Calculated properties

LDA run on anatase TiO2 with 1 Zr for Ti in 8 formula units, (101) film at 0% biaxial strain, space group P-42m, the ideal anatase cell's axes (remark: the same calculation in r2SCAN+rVV10 missed its lab check; r2SCAN+rVV10 missed a lab check of how strain shifts anatase's soft mode) finished: soft-mode frequency ωs in the a direction = 108 1/cm, soft phonon frequency for polarization along b = 110 1/cm, frequency of the soft mode polarized along c = 309 1/cm, fraction of the a-axis ionic permittivity due to the soft mode = 0.18, soft-mode dielectric strength normalised to the sum over all polar phonons (E ∥ b) = 0.19, soft-mode dielectric strength normalised to the sum over all polar phonons (E ∥ c) = 0.42